spinel zinc gallate | G0W0 from r²SCAN | theoretical difference between the direct and fundamental G0W0 band gaps without excitonic effects 0.25 eV
MgSnI4 (P-3m1) | G0W0 from r²SCAN | theoretical difference between the direct and fundamental G0W0 band gaps without excitonic effects 0.02 eV
Mg3BN3 (P63/mmc) | G0W0 from r²SCAN | theoretical difference between the direct and fundamental G0W0 band gaps without excitonic effects 0.00 eV
Ca(OH)I (Pnma) | G0W0 from r²SCAN | theoretical difference between the direct and fundamental G0W0 band gaps without excitonic effects 0.00 eV